First-principles data

We ran DD-r2SCAN on a vacancy of O in monoclinic HfO2 (space group P21/c) (in its lowest form at each charge) (remark: the supercell may bias an open shell's anisotropy; not checked against measurements) and found that its slope of the formation energy with tensile biaxial strain in the (001) plane (charge +1, Fermi level at the valence band top) is 44 meV/% and its slope of the formation energy with tensile strain under uniaxial stress along [100] (charge +1, Fermi level at the valence band top) is 38 meV/%.
When Sn at the Zr position (Sn_Zr) in monoclinic ZrO2 (ground-state configuration in each charge state) is calculated with HSEsol (remark: the supercell may bias an open shell's anisotropy; not checked against measurements), the slope of the formation energy with tensile biaxial strain in the (001) plane (charge +1, Fermi level at the valence band top) is 21 meV/% and the slope of the formation energy with tensile strain under uniaxial stress along [100] (charge +1, Fermi level at the valence band top) is 13 meV/%.